According to DFT (PBEsol), cubic Sr₃PbF₈ (space group Pm3̄m) has an extraordinary minus ordinary refractive index of 0.000.
According to DFT (PBEsol), RbKMg2F6 (space group Fm-3m) has an extraordinary minus ordinary refractive index of 0.000.